{"formula": "Nb4Ni", "sg": "C2/m", "xc": "MACE-MPA-0 (machine-learned potential)", "bulk elastic modulus [GPa]": 182}
{"formula": "NiCd2Zn3O6", "sg": "R3", "xc": "PET-OMat-S (machine-learned potential)", "bulk elastic modulus [GPa]": 108}